Computed values

ZrNb3Ti4Ge4 (Amm2) / GGA-PBEsol / bulk modulus: 160 GPa
PbSrS2O8 (#164) / GGA-PBEsol / volume: 15.9 Å^3/atom
CdLiNaO2 (#12) / vdW-DF-C09 (remark: doubtful: it includes the strain energy of another functional's geometry) / formation energy per atom: -1.53 eV atom⁻¹
LiZrIrGe (F-43m) / TM / effective mass of electrons: 0.49 mₑ